According to hybrid DFT (HSE06), a C(O) center in periclase (magnesium oxide) (charge +1, spin 3/2, about Oh symmetry, nucleus: Mg with 5 O at 1.98 to 2.10 Å and 1 C at 2.25 Å, 2.25 Å from the atom with the most spin, mean of 6 alike) has an e²qQ/h for ²⁵Mg of 0.65 MHz, a N↑ − N↓ in the atom's Voronoi cell of 0.045 electrons, a site-projected net spin of s character (PAW sphere) of 0.001 electrons, a site-projected net spin of p character (PAW sphere) of 0.006 electrons and a d contribution to the site's PAW-sphere spin magnetisation of 0.005 electrons.